First-principles data

compound, symmetry, theory, remark, mixing energy relative to InGa₃Sb₃As and AlGa₃Sb₃As in the Amm2 structure [meV/atom]
orthorhombic AlInGa₆Sb₆As₂, No. 44, GGA-PBEsol, doubtful: it includes the strain energy of another functional's geometry, 0.925